DFT results

1. chalcopyrite cadmium germanium arsenide, point defect Ge_Cd: r2SCAN+rVV10 with HSE06 band edges (remark: further charges may be stable) unpaired electrons (charge +2) 0.00, unpaired electrons (charge +1) 1
2. W₀.₂₅Au₀.₇₅ (Im-3m), random mixed crystal: r²SCAN (remark: The cell didn't keep the structure that is given, since its atoms lie 0.45 Å (rms) from their sites and it was strained by 13%, so its values are those of a distorted form) formation energy 0.29 eV/atom